Calculated properties

We ran RPBE//rev-vdW-DF2 on the reaction CH3C(CH)N* → CH2C(CH)N* + H* on Al/Cu-terminated θ-CuAl2(101) (remark: not checked against measurements; the surface itself rearranges) and found that its reaction energy (each species adsorbed separately) is 0.55 eV.